DFT results

Compound & Symmetry & System & Method & Remark & Result \\
\hline
zincblende GeSi & - & P on the Ge site, ordered model, q = +1, n_def = 1×10²⁰ cm⁻³, without phonon-carrier scattering & r2SCAN + T-matrix and Boltzmann transport & this method missed its lab check on dopants that give free carriers; the real, disordered material conducts heat much less well & phonon heat conductivity at a temperature of 200 K 131 W/mK; phonon heat conductivity at a temperature of 400 K 70.2 W/mK; phonon heat conductivity at a temperature of 600 K 48.4 W/mK \\
amorphous InGaZnO4 with 6.9 OH per nm² & - & surface Zn atom (bonded to 3 O, and to S of the adsorbate; 3.3 Å below the adsorbate-free surface's top heavy atom) beside reacted H2S (split into SH (on Zn) and H (on O)), coverage 0.86 per nm² & PBEsol ΔSCF on r2SCAN+rVV10 geometries & its lab check passed, but had no case like this; one small patch, and a learned potential made the glass; the surface is metastable, as it has a lower form; its calibration, in a metal, may not carry over; other products may be lower & Zn 2p3/2 binding energy (referenced to the vacuum level of the adsorbate-free surface, calibrated to one measured line) 1025.84 eV \\
otherwise clean Si(001)-2×1 at ε∥ = +1.5% & - & reaction SiH2* → SiH* + H* (decomposition of an adsorbed fragment; the group's H moves to a surface Si atom that is bonded to its site) bridging neighbouring atoms of two dimers in one row (Si and Si), 2.44 nm² surface cell & r2SCAN+rVV10 & a bare dimer is flat rather than buckled in some state; a state with two lone dangling bonds may have a lower, spin-polarized form; on this stretched face a flat dimer may be lower & ΔE_ZPE of the reaction -0.02 eV \\
amorphous carbon-doped silicon oxide (SiCOH) with a methyl/Si molar ratio of two thirds (represented by Si27C18O45H54) & - & one H2O molecule, static geometry at the minimum-energy site of one simulation cell, centre 2.63 Å from the closest atom of the guest-free glass, closest contact H···O = 2.05 Å & r2SCAN+rVV10 & the glass is a bond-switching model & molecular Bader charge -0.01 e; length of the molecule's longest bond 0.971 angstrom; maximum host-atom displacement 0.36 angstrom; glass-network distortion energy ΔE_dist 0.03 eV \\
W on Mo's site in free-standing monolayer 2H-MoSe2 & - & - & rev-vdW-DF2 & not checked against measurements & formation energy of the neutral defect, referenced to bcc W and bcc Mo 0.35 eV \\
unsupported (110) nanosheet comprising 6 cationic layers of orthorhombic Pca21-ZrO2 & - & bulk polarization along c, pristine surfaces & r2SCAN+rVV10 & this method missed its lab check & surface relaxation of the metal-layer spacing d_1,2 compared with the bulk crystal (first layer outermost, mean of both surfaces) -18.4 %; surface relaxation of the metal-layer spacing d_2,3 compared with the bulk crystal (first layer outermost, mean of both surfaces) 9.5 %; surface relaxation of the metal-layer spacing d_3,4 compared with the bulk crystal (first layer outermost, mean of both surfaces) -9.7 % \\
gas-phase dissociative electron attachment e⁻ + ReO3(OMe) → ReO3⁻ + OCH3 & - & - & r2SCAN-D4//ωB97X-D3(BJ) & not checked against measurements & thermochemical threshold at 0 K 1.00 eV \\
Mo & Im-3m & Nb_Mo at the 1/2⟨111⟩ screw dislocation, slip vector 1/2⟨111⟩, line sense along ⟨111⟩, one defect per 8.1 Å of dislocation length & RPBE on PBEsol geometries & the same calculation in r2SCAN missed its lab check in other metals; only the best place tried, as it's hardly bound or is repelled & Eb to the dislocation, positive if attractive 0.01 eV \\